DFT results

diamond cubic Si (space group Fd-3m), In on Si's site next to a vacancy of Si, charge -2, spin 1/2, about C2h symmetry, nucleus: Si with 4 Si at 2.35 to 2.36 Å, 3.92 Å from the atom with the most spin, mean of 4 alike / DFT-HSE06 / Voronoi atomic spin population ρ 0.014 electrons / s-orbital spin population in the atom's PAW sphere 0.001 electrons / spin-up minus spin-down p occupation in the atom's PAW sphere 0.006 electrons / atomic d spin population ρd (PAW sphere) 0.001 electrons
InGaZnO₄ (space group P2/m), Au-for-Ga substitution (Au_Ga), Ga and Zn ordered in rows, charge +1, spin 1/2, about Cs symmetry, nucleus: In with 6 O at 2.13 to 2.23 Å, 4.85 Å from the atom with the most spin, mean of 2 alike / DFT-HSE06 / Voronoi atomic spin population ρ 0.000 electrons
4H-SiC, Si vacancy next to an interstitial H atom (V_Si–Hᵢ), 4H polytype, charge -1, spin 1, on the hexagonal site of Si, about C3v symmetry, nucleus: C with 1 H at 1.10 Å and 3 Si at 1.86 Å, 3.31 Å from the atom with the most spin / r2SCAN on HSE06 geometries / Voronoi atomic spin population ρ 0.007 electrons
m-HfO₂, Mn-for-Hf substitution (Mn_Hf), charge -1, spin 2, about C1 symmetry, nucleus: Hf with 7 O at 2.04 to 2.25 Å, 3.1 Å from the atom with the most spin / PBEsol on HSE06 geometries / Voronoi atomic spin population ρ 0.006 electrons
diamond (C), substitutional Cl dopant (Cl_C), charge -1, spin 1, about C2v symmetry, nucleus: C with 3 C at 1.48 to 1.49 Å and 1 Cl at 2.08 Å, with the most spin, mean of 2 alike / r2SCAN on HSE06 geometries / Voronoi atomic spin population ρ 0.544 electrons
zinc-blende GaP (space group F-43m), vacancy of Ga, charge -2, spin 1/2, about C3v symmetry, nucleus: Ga with 4 P at 2.36 to 2.37 Å, 4.5 Å from the atom with the most spin, mean of 3 alike / r2SCAN on HSE06 geometries / Voronoi atomic spin population ρ -0.002 electrons
low quartz (SiO₂), F-for-O substitution next to the Si vacancy (F_O–V_Si), charge 0, spin 1/2, about C1 symmetry, nucleus: Si with 4 O at 1.61 to 1.65 Å, 1.65 Å from the atom with the most spin / r2SCAN on HSE06 geometries / Voronoi atomic spin population ρ -0.005 electrons
anatase TiO₂, Cu-for-Ti substitution (Cu_Ti), charge -2, spin 1/2, about C2v symmetry, nucleus: Cu with 6 O at 1.95 to 2.32 Å, part of the defect and with the most spin / DFT-HSE06 / Voronoi atomic spin population ρ 0.785 electrons / s-orbital spin population in the atom's PAW sphere 0.007 electrons / spin-up minus spin-down p occupation in the atom's PAW sphere -0.001 electrons / atomic d spin population ρd (PAW sphere) 0.785 electrons
beta-Si₃N₄ (space group P6₃/m), interstitial C atom (Cᵢ), charge 0, spin 1, about Cs symmetry, nucleus: Si with 3 N at 1.72 to 1.73 Å and 1 C at 1.86 Å, 2.55 Å from the atom with the most spin, mean of 2 alike / PBEsol on HSE06 geometries / Voronoi atomic spin population ρ 0.062 electrons
Ge, divacancy (V_Ge–V_Ge), at the measured lattice, charge -1, spin 1/2, about Cs symmetry, nucleus: Ge with 4 Ge at 2.45 to 2.54 Å, 3.97 Å from the atom with the most spin, mean of 2 alike / DD-PBE0 on HSE06 geometries (remark: this charge is never the stable one; may be spin-contaminated) / Voronoi atomic spin population ρ 0.031 electrons
ordered Hf₀.₅Zr₀.₅O₂ (space group Pc), interstitial O next to interstitial O (Oᵢ–Oᵢ), polar orthorhombic phase, Hf and Zr in alternate (001) planes, charge +1, spin 1/2, about C1 symmetry, nucleus: O with 1 O at 1.32 Å, 1 Zr at 2.18 Å and 1 Hf at 2.19 Å, part of the defect and with the most spin / r2SCAN on HSE06 geometries (remark: this charge is never the stable one) / Voronoi atomic spin population ρ 0.456 electrons
zircon-type HfSiO₄, N-for-O substitution (N_O), charge +2, spin 1/2, about C1 symmetry, nucleus: Si with 3 O at 1.59 to 1.60 Å and 1 N at 1.84 Å, 1.84 Å from the atom with the most spin / PBEsol on HSE06 geometries (remark: a lower, rearranged state exists) / Voronoi atomic spin population ρ 0.001 electrons
Si2N2O (space group Cmc21), N on O's site next to a vacancy of O, charge 0, spin 1/2, about Cs symmetry, nucleus: Si with 1 O at 1.62 Å and 3 N at 1.72 to 1.73 Å, 3.85 Å from the atom with the most spin, mean of 2 alike / r2SCAN on HSE06 geometries / Voronoi atomic spin population ρ 0.000 electrons
monoclinic ZrO₂, oxygen divacancy (V_O–V_O), charge -1, spin 1/2, on the O site with 4 Zr at a mean 2.21 Å and the O site with 4 Zr at a mean 2.21 Å, about Ci symmetry, nucleus: Zr with 7 O at 2.05 to 2.28 Å, 4.07 Å from the atom with the most spin, mean of 2 alike / DD-PBE0 on HSE06 geometries / Voronoi atomic spin population ρ 0.002 electrons